Simulation summary

| Formula | Theory | Remark | Result |
|---|---|---|---|
| amorphous La0.1818Si0.1818O0.6364 | r2SCAN+rVV10 | a learned potential made the glass | density 4.70 g cm⁻³ |
| amorphous As24Si36Te40 | r2SCAN+rVV10 | a learned potential made the glass | electronic dielectric constant ε_el 11.3; static dielectric constant κ 16.1 |